Formula	Space group	Theory	Result	lab value
barium telluride	Cmcm	PBE	volumetric mass density 5.34 g/cm³; E_hull (compound itself excluded from the hull) 111 meV atom⁻¹; cohesive energy 3.86 eV per atom	BaTe (Fm-3m): cohesive energy = 707 kJ/mol, or 3.66 eV per atom (heats of formation); BaTe (phase not stated): density = 5.13 g/cm³ (cubic)
GdPS	Pnma	r2SCAN	bulk elastic modulus 89 GPa	-